Calculated properties

Compound & Symmetry & System & Functional & Electron affinity (EA) [eV] \\
\hline
Mg6Bi2N & Fm-3m & (111) surface, 10.4 Å film & PBEsol & 3.12 \\
MoWSe$_{2}$Te$_{2}$ & - & W$_\text{Mo}^{×}$ in a sheet, 36-site supercell & TM & 3.77 \\
KGeF2Cl & P21/m & (010) surface, 5.9 Å film & HSE06 & 1.62 \\
AlIn$_{2}$NAs$_{2}$(100) slab & I$\bar{4}$m2, No. 119 & film 5.9 angstroms in thickness & HSEsol & 4.45 \\
SrCaTe4 & P4/nbm & (100) surface, 10.3 Å film & PBEsol & 3.85 \\
monoclinic AlNbO4 & C2/m & (110) surface, 3.6 Å film & mTASK & 2.05 \\
ErSeO3Cl & Pnma & (010) surface, 6.9 Å film & HSEsol & 3.05 \\
Al$_{2}$Ga$_{3}$P$_{4}$Sb(010) slab & Cm, No. 8 & film 3.9 angstroms in thickness & HSE06 & 3.48 \\
Sn$_{3}$Pb$_{3}$SeTe$_{5}$(110) slab & P2/m, No. 10 & film 11.6 angstroms in thickness & HISS & 4.02 \\
vanadium oxydifluoride & Imm2, No. 44 & 2D form, thickness of 2 layers & LDA+U & 5.85 \\
SnGe$_{5}$S$_{4}$Se$_{8}$ & - & 2D form & LDA & 5.87 \\
Si & P21/m & (010) surface, 5.8 Å film, hydrogen-capped & HLE16 & 3.75 \\
BiSbSeTe2 & R-3m & sheet, 2 layers & rev-vdW-DF2 & 4.82 \\
PtCs$_{2}$F$_{4}$Cl$_{2}$(100) slab & I4/mmm, No. 139 & film 10.4 angstroms in thickness & HSE12 & 3.97 \\
Pb5SSe4 & I4/m & (100) surface, 9.6 Å film & PBEsol & 3.73 \\
HgCu$_{2}$GeSe$_{2}$Te$_{2}$(110) slab & Fmm2, No. 42 & film 11.9 angstroms in thickness & r2SCAN & 4.76 \\